Computed values

At the r²SCAN+rVV10 level, the reaction triazole → C2H2N3* + H* (by N-H scission; triazole = 1,2,4-triazole) on clean (0001) facet of Ru (slab cell with a surface area of 1.01 nm²) (remark: not checked against measurements) shows a ΔE<sub>rxn</sub> (separated reactants → adsorbed products) of -2.45 eV. According to optB88-vdW//r²SCAN+rVV10, the reaction [C5H14NSi]* + Mo(NMe2)4 → NMe2* + [C5H14NSi]Mo(NMe2)3* (Mo(NMe2)4 = tetrakis(dimethylamido)molybdenum) at a full inhibitor layer of (dimethylamino)trimethylsilane (bound by SiMe3(NMe2) → SiC5H14N* + ½ H2; 2.0 per nm²) on bare Mo(110) (1.54 nm² cell) (remark: not checked against measurements) has a ΔE<sub>rxn</sub> (separated reactants → adsorbed products) of 0.27 eV.